Simulation summary

formula & space group & functional & result \\
\hline
CaPd7Ge2 & I4/mmm & r2SCAN & Ge quadrupolar coupling constant C$_{Q}$ (absolute value) 2.53 MHz; highest Ge NQR frequency 0.422 MHz \\
Na2MgSn & P63/mmc & r2SCAN & Mg quadrupolar coupling constant C$_{Q}$ (absolute value) 14.2 MHz; highest Mg NQR frequency 4.27 MHz; principal EFG component V$_{zz}$ at the Sn site 4.76 ×10²¹ V/m²; η of the EFG at Sn 0.00 \\
monoclinic K$_{5}$BaNbAs$_{4}$ & No. 9 & r2SCAN+rVV10 & Nb quadrupolar coupling constant C$_{Q}$ (absolute value) 9.43 MHz; highest Nb NQR frequency 1.46 MHz \\
tetragonal Ba$_{2}$SrCaPt & No. 123 & r2SCAN & Ca quadrupolar coupling constant C$_{Q}$ (absolute value) 4.24 MHz; highest Ca NQR frequency 0.909 MHz \\
La2ZnCoO6 & R-3 & r2SCAN+U & Zn quadrupolar coupling constant C$_{Q}$ (absolute value) 2.19 MHz; highest Zn NQR frequency 0.658 MHz; principal EFG component V$_{zz}$ at the Co site 14.2 ×10²¹ V/m²; η of the EFG at Co 0.00; Co quadrupolar coupling constant C$_{Q}$ (absolute value) 144 MHz; highest Co NQR frequency 30.9 MHz \\
BaPdPtSn2 & P4/nmm & r2SCAN & Pd quadrupolar coupling constant C$_{Q}$ (absolute value) 121 MHz; highest Pd NQR frequency 36.2 MHz \\
orthorhombic Ba$_{4}$BiSbO & No. 63 & r2SCAN+rVV10 & Sb quadrupolar coupling constant C$_{Q}$ (absolute value) 66.1 MHz; highest Sb NQR frequency 18.2 MHz; principal EFG component V$_{zz}$ at the O site 4.59 ×10²¹ V/m²; η of the EFG at O 0.00; O quadrupolar coupling constant C$_{Q}$ (absolute value) 2.84 MHz; highest O NQR frequency 0.852 MHz \\
HfMnZn11 & C2/m & r2SCAN & Mn quadrupolar coupling constant C$_{Q}$ (absolute value) 20.1 MHz; highest Mn NQR frequency 5.49 MHz \\
orthorhombic CuAu$_{4}$Al & No. 65 & r2SCAN & Al quadrupolar coupling constant C$_{Q}$ (absolute value) 1.15 MHz; highest Al NQR frequency 0.340 MHz \\
tetragonal NH$_{4}$CsCl$_{2}$ & No. 141 & r2SCAN & N quadrupolar coupling constant C$_{Q}$ (absolute value) 0.177 MHz; highest N NQR frequency 0.133 MHz; principal EFG component V$_{zz}$ at the H site 3.15 ×10²¹ V/m²; η of the EFG at H 0.04; H quadrupolar coupling constant C$_{Q}$ (absolute value) 0.217 MHz; highest H NQR frequency 0.165 MHz \\
tetragonal VMnIr$_{6}$ & No. 123 & r2SCAN & Mn quadrupolar coupling constant C$_{Q}$ (absolute value) 7.36 MHz; highest Mn NQR frequency 2.21 MHz \\
HfNbO6Sr2 & C2/m & r2SCAN & Hf quadrupolar coupling constant C$_{Q}$ (absolute value) 240 MHz; highest Hf NQR frequency 50.7 MHz; principal EFG component V$_{zz}$ at the Nb site 0.86 ×10²¹ V/m²; η of the EFG at Nb 0.09; Nb quadrupolar coupling constant C$_{Q}$ (absolute value) 6.65 MHz; highest Nb NQR frequency 1.11 MHz \\